## Y3CuO (Cmcm), V_{O}^{0} center, 30-site supercell
r2SCAN results
average outward breathing displacement of the defect's nearest neighbours: 0.071 angstrom
maximum atomic displacement in the host lattice: 0.098 angstrom